When LiYF4 (I41/a) is measured, the refractive index is 1.448 (at 1053 nm). r2SCAN predicts that scheelite lithium yttrium fluoride has a high-frequency relative permittivity of 2.24, an ε_ion of 5.49, a refraction index of 1.50, a birefringence of 0.030, a below-gap reflectance of 0.040 and an αel of 5.00 Å³ per formula unit.
r²SCAN+rVV10 predicts that Bi4In2S9 (space group P-3c1) (at 300 K) has a lattice contribution to the thermal conductivity along a within one grain of size 100 nm of 1.0 W/mK, an intragrain lattice thermal conductivity along b for a grain size of 100 nm of 1.0 W/mK and an intragranular κ_lat along the c axis (grain size 100 nm) of 1.1 W/mK.
r²SCAN+rVV10 predicts that Na₃GdBr₆ (space group P2₁/c) has a shortest Gd–Br bond length of 2.80 Å and a shortest Na–Br bond length of 2.85 Å.
r2SCAN gives BaScS₂F (space group P4/mmm) a ⟨ħω_LO⟩ of 41 meV.
r²SCAN+rVV10 predicts that ScSbTe₃ (space group Pnma) (at 300 K) has a median MFP of heat-carrying phonons of 13 nm, a median vg of heat-carrying phonons of 1.3 km s⁻¹ and a median phonon scattering time for heat-carrying modes of 11 ps.
PBEsol with spin–orbit coupling gives Hf₆PtAl₂ (space group P6̄2m) a plasma frequency of 3.7 eV, an RMS Fermi speed of 0.33 ×10⁶ m/s, a logarithmic moment ωln of the Eliashberg function of 7.3 meV, a root-mean-square phonon energy ħω_2 weighted by electron–phonon coupling of 11 meV, an Eliashberg function moment 2∫ω α²F(ω) dω of 120 meV² and a phonon energy at which the cumulative electron-phonon coupling λ(ω) reaches half its total of 6.9 meV.
r²SCAN with spin–orbit coupling predicts that holes in SnSO4 (space group Pnma) has a thermopower at 900 K for a doping level of 1e+18 cm⁻³ of 767 μV/K, a thermopower at 900 K for a doping level of 1e+19 cm⁻³ of 569 μV/K, a thermopower at 900 K for a doping level of 1e+20 cm⁻³ of 371 μV/K and a thermopower at 900 K for a doping level of 1e+21 cm⁻³ of 179 μV/K.
r2SCAN gives the Si 2p core level of Fe₅SiB₂ (space group I4/mcm) (reference: silicon, in space group 227) a Fermi-referenced EB of 98.80 eV, a XPS chemical shift of 0.01 eV, an initial-state core-level shift of 0.21 eV and a relaxation contribution to the binding energy shift of -0.20 eV.
r²SCAN with spin–orbit coupling predicts that electrons in rhombohedral perovskite barium cerium oxide (remark: The electrons are so heavy that they may hop rather than move in bands, which the calculation assumes) has a thermopower at 900 K for a doping level of 1e+18 cm⁻³ of -1020 μV/K, a thermopower at 900 K for a doping level of 1e+19 cm⁻³ of -823 μV/K, a thermopower at 900 K for a doping level of 1e+20 cm⁻³ of -625 μV/K and a thermopower at 900 K for a doping level of 1e+21 cm⁻³ of -427 μV/K.
r²SCAN+U gives Sr₄CoSbO₈ (space group Cmmm) (remark: has imaginary modes) a maximum phonon frequency of 764 cm^-1.
r²SCAN+U predicts that FeInF₆ (space group R3̄) has a distance to the convex hull of 7 meV atom⁻¹ and a density of 4.34 g cm⁻³.
r²SCAN+U and HSE06 predicts that iron(III) selenite (Fe₂(SeO₃)₃) (space group P6₃/m) has a high-frequency relative permittivity of 3.72, an ε_ion of 6.04, a refraction index of 1.93, a birefringence of 0.118, a below-gap reflectance of 0.100 and an αel of 22.8 Å³ per formula unit.
r2SCAN predicts that beryllium phosphorus nitride (BeP₂N₄) (space group R3̄) has a high-frequency relative permittivity of 4.21, an ε_ion of 4.04, a refraction index of 2.05, a birefringence of 0.022, a below-gap reflectance of 0.119 and an αel of 8.00 Å³ per formula unit.
r²SCAN+rVV10 predicts that Ca₄Sb₂S (space group I4̄2d) (remark: has imaginary modes) has a most imaginary phonon frequency of -16 cm^-1, a maximum phonon frequency of 257 cm^-1 and a frequency of the highest longitudinal optical (LO) mode at the Γ point of 257 cm^-1.
r2SCAN gives BaNd2ZnS5 (space group I4/mcm) a vibrational free energy F_vib at T = 50 K of 31 meV atom⁻¹, a vibrational free energy F_vib at T = 100 K of 26 meV atom⁻¹, a vibrational free energy F_vib at T = 200 K of 6 meV atom⁻¹, a vibrational free energy F_vib at T = 298 K of -25 meV atom⁻¹, a vibrational free energy F_vib at T = 600 K of -164 meV atom⁻¹ and a vibrational free energy F_vib at T = 1000 K of -406 meV atom⁻¹.
r2SCAN predicts that CsGdP₄O₁₂ (space group P2₁/c) has a Cs root mean square displacement (1D RMSD) at 0 K of 0.047 Å, a Gd root mean square displacement (1D RMSD) at 0 K of 0.031 Å, a P root mean square displacement (1D RMSD) at 0 K of 0.041 Å and an O root mean square displacement (1D RMSD) at 0 K of 0.059 Å.